DFT results

## TiSiC2 (#156)
PET-OMat-S (machine-learned potential) results
formation energy: -0.1 eV atom⁻¹

## ZrSnO4 (#5), +1.5% biaxial strain in the (001) plane, other dimensions held
r2SCAN results
remark: doubtful: a control may not isolate what it is meant to, or may not be quite as described
average nearest-neighbor distance ⟨dNN⟩: 1.944 angstrom
shortest Zr nearest-neighbour distance: 1.953 angstrom
longest Zr bond length in the first coordination shell: 1.959 angstrom

## MnFeCo2Pt2Ni2 (P4/mmm)
PBE results
unit cell dimension a: 3.776 angstrom
c: 14.12 angstrom
theoretical density: 12.14 g/cm^3
average nearest-neighbor distance ⟨dNN⟩: 2.523 angstrom
shortest Mn nearest-neighbour distance: 2.530 angstrom
longest Mn bond length in the first coordination shell: 2.682 angstrom

## rutile (TiO2), +4.5% shear strain between [001] and [100]
HSE03 results
theoretical lowest direct bandgap: 3.073 eV
measured: unstrained TiO2 (rutile, P42/mnm): smallest direct gap = 3.2 eV

## BaSrRu2O6 (#38), +3% uniaxial strain along [100]
PBEsol results
magnetic moment per atom: 0.0 μB/atom

## ordered Sn0.25Ge0.375Si0.375 (#8)
GFN1-xTB (tight binding) results
remark: without LO-TO splitting
highest optical phonon frequency at Γ: 426 cm⁻¹

## ScCu2GaO4 (P-3m1), +1.5% biaxial strain in the (0001) plane
PBE results
unit cell dimension a: 3.181 angstrom
c: 11.41 angstrom
theoretical density: 5.076 g/cm^3
average nearest-neighbor distance ⟨dNN⟩: 1.908 angstrom
shortest Ga nearest-neighbour distance: 2.074 angstrom
longest Ga bond length in the first coordination shell: 2.074 angstrom

## LiPt3 (Pm-3m)
r2SCAN results
atomic volume: 14 Å^3/atom